Calculations on an ordered monolayer of the thiol C12H10S (R-SH → RS* + H*, R = biphenyl-4-yl, H* on a surface anion) on clean wurtzite ZnO(10-10) (grafting density 2.39 molecules/nm², 2 per simulation cell) with optB88-vdW on rev-vdW-DF2 geometries (remark: this kind of calculation missed its lab check; such changes were mostly too negative) yield a work function change upon coating (vacuum level shift, no band bending) of -0.69 eV. Calculations on an ordered monolayer of the amine C18H39N (R-NH2 → RNH2*, R = octadecyl) on pristine (0001) facet of Ru (grafting density 5.29 molecules/nm², 1 per simulation cell) with rev-vdW-DF2 (remark: this kind of calculation missed its lab check; such changes were mostly too negative) yield a work function difference (coated minus uncoated) of -3.21 eV. Calculations on an ordered monolayer of the phosphonic acid C8H19O3P (R-PO(OH)2 → RPO3H* + H*, R = octyl, H* on a surface anion) on pristine (010) surface of β-Ga₂O₃ (grafting density 4.37 molecules/nm², 3 per simulation cell) with rev-vdW-DF2 (remark: this kind of calculation missed its lab check; such changes were mostly too negative; protons moved, so the layer isn't quite the equation's product) yield a work function change upon coating (vacuum level shift, no band bending) of -1.15 eV. Calculations on an ordered monolayer of the phosphonic acid C12H27O3P (R-PO(OH)2 → RPO3H* + H*, R = dodecyl, H* on a surface anion) on bare tetragonal SrTiO3(001), SrO-ended (grafting density 2.2 molecules/nm², 2 per simulation cell) with r2SCAN+rVV10 on rev-vdW-DF2 geometries (remark: this kind of calculation missed its lab check; such changes were mostly too negative; protons moved, so the layer isn't quite the equation's product; includes a rearrangement of the surface) yield a work function change upon coating (vacuum level shift, no band bending) of 2.06 eV. Calculations on an ordered monolayer of the phosphonic acid C7H9O3P (R-PO(OH)2 → RPO3H* + ½ H2, R = benzyl) on pristine (111) facet of Rh (grafting density 3.22 molecules/nm², 1 per simulation cell) with r2SCAN+rVV10 on rev-vdW-DF2 geometries (remark: this kind of calculation missed its lab check; such changes were mostly too negative) yield a work function difference (coated minus uncoated) of -1.03 eV. Calculations on an ordered monolayer of the alcohol C8H18O (R-OH → RO* + ½ H2, R = octyl) on pristine (111) facet of Ag (grafting density 4.63 molecules/nm², 1 per simulation cell) with optB88-vdW on rev-vdW-DF2 geometries (remark: this kind of calculation missed its lab check; such changes were mostly too negative; noisy by about 0.05 eV) yield a work function difference (coated minus uncoated) of -0.84 eV. Calculations on an ordered monolayer of the carboxylic acid C12H25NO2 (R-COOH → RCOO* + ½ H2, R = 11-aminoundecyl) on bare Ta(110) (5.21 molecules per nm², 2 per cell) with optB88-vdW on rev-vdW-DF2 geometries (remark: this kind of calculation missed its lab check; such changes were mostly too negative; noisy by about 0.05 eV; a carboxylate has bent over, and binds through its carbon too) yield a work function difference (coated minus uncoated) of -1.47 eV.